Relaxed structures from a DFT study of the gas-phase oxidative addition Rh(hfac)(CO) + N2H4 → Rh(hfac)(NH2)2(CO); hfac: hexafluoroacetylacetonate

They can include metastable forms and fragments. Learned potentials proposed many of the starting structures.

A free molecule (6 C, 6 F, 5 H, 2 N, 3 O and 1 Rh atoms, singlet), relaxed in ωB97X-D3(BJ):
23
pbc="F F F"
Rh -1.315 -0.306 -1.036
C -1.564 -0.86 -2.792
O -1.709 -1.164 -3.875
N -0.299 1.296 -1.579
H -0.923 1.89 -2.123
H 0.43 1.009 -2.232
N -3.174 0.115 -0.861
H -3.742 0.402 -1.648
H -3.335 0.761 -0.093
O -1.144 0.335 0.904
C -0.054 0.376 1.53
C 1.194 -0.146 1.172
H 2.025 -0.008 1.858
C 1.41 -0.888 0.003
O 0.61 -1.153 -0.927
C 2.81 -1.503 -0.231
F 3.327 -1.03 -1.377
F 2.716 -2.837 -0.334
F 3.676 -1.225 0.756
C -0.192 1.075 2.903
F 0.988 1.239 3.522
F -0.751 2.283 2.755
F -0.982 0.342 3.706

The reactants' complex (6 C, 6 F, 5 H, 2 N, 3 O and 1 Rh atoms, singlet), relaxed in ωB97X-D3(BJ):
23
pbc="F F F"
Rh 0.742 1.369 0.286
C 0.96 2.921 1.231
O 1.115 3.895 1.815
O 0.578 -0.358 -0.827
C -0.393 -1.163 -0.754
C -1.533 -1.079 0.042
H -2.276 -1.87 -0.026
C -1.764 -0.015 0.937
O -1.049 0.983 1.178
C -3.067 -0.024 1.771
F -2.778 -0.018 3.081
F -3.796 1.069 1.498
F -3.833 -1.1 1.524
C -0.234 -2.368 -1.705
F 0.948 -2.973 -1.487
F -0.252 -1.952 -2.983
F -1.199 -3.287 -1.556
N 3.433 0.43 -0.61
H 2.866 -0.373 -0.876
H 3.589 0.311 0.388
N 2.53 1.565 -0.719
H 2.328 1.654 -1.713
H 3.087 2.384 -0.494
